Calculated properties

crystal, system, theory, isotropic part of the nitrogen-14 hyperfine tensor [MHz], ¹⁴N dipolar HFCC A_dip (A∥ = A_iso + 2A_dip) [MHz], CQ(¹⁴N) [MHz], quadrupolar asymmetry parameter ηQ, N↑ − N↓ in the atom's Voronoi cell [electrons], s-orbital spin population in the atom's PAW sphere [electrons]
β-silicon nitride, "Al_Si–V_N complex, charge -1, spin 1/2, on the N site with 3 Si at a mean 1.73 Å, about Cs symmetry, nucleus: N with 3 Si at 1.74 to 1.78 Å, 1.78 Å from the atom with the most spin", HSE06, 9.83, 0.82, -2.44, 0.05, 0.015, 0.003